Calculated properties

Compound	Symmetry	Method	Formation energy from the elements [eV/atom]
Mg4AgAl	I422	DFT-r2SCAN	-0.06
GaAl6Sb3As4	C2/m	SCAN+rVV10	-0.09